First-principles data

At the HSE06 level, ferroelectric lithium metaniobate [#161] (strained +4.5% in shear between [0001] and [11-20]) shows a computed smallest direct gap of 5.023 eV, an energy relative to the unstrained cell of 4.014 meV/atom and a shear stress of 2.806 GPa. In the lab, unstrained LiNbO3 (R3c) shows a smallest direct gap of 3.8 eV (single crystal, optical absorption).
At the LAK level, RhAlCu₂ [#25] ((001) plane strained biaxially by -2%) shows a density of states within about 0.2 eV of the Fermi level of 0.375 states/eV per atom.
According to r2SCAN, ordered Cu₂Zn₀.₅Hg₀.₅SnSe₃Te [#8] (uniaxial strain ∥ [010]: +1.5%) has an energy relative to the unstrained cell of 0.966 meV/atom and a uniaxial stress, positive in tension of 0.824 GPa.
According to r2SCAN, ZrMn2Zn3 [P4/mmm] (-1% biaxial strain in the (001) plane) has a volume of 15.5 Å³ per atom.
At the r2SCAN level, La₂CoAg [#11] shows a shortest distance from La to its first shell of neighbours of 2.610 Å and a longest distance from La to its first shell of neighbours of 2.976 Å.
At the PET-OMat-S+D3(BJ) (machine-learned potential) level, ordered YGa₀.₅Al₀.₅N₂ [#12] shows a formation energy of -1.21 eV per atom.
At the GW (G0W0 from r2SCAN) level, MgCdC2N4 [R-3m] shows a computed band gap of 4.95 eV.
At the r2SCAN+D3(BJ) level, HfSn₂Te₆ [#12] (uniaxial strain ∥ [001]: -1.5%) shows a volume of 32.1 Å³ per atom.
According to PBEsol, Co6Ni2SiGe3 [P3m1] has a computed band gap of 0.00 eV.
According to r2SCAN, Pd₃Ge [#59] has a reflectance at 589 nm of 57.73 %, a refractive index at 589 nm of 2.436, an extinction coefficient at 589 nm of 3.353, a refractive index at 193 nm of 1.652 and an extinction coefficient at 193 nm of 1.735.
According to rev-vdW-DF2, ordered Ta₂Se₀.₂₅S₀.₇₅ [#107] has a volume of 17.5 Å³ per atom.
According to PBEsol, ordered Zn₀.₈₇₅Hg₀.₁₂₅Se₀.₈₇₅Te₀.₁₂₅ [#156] has a computed band gap of 0.16 eV.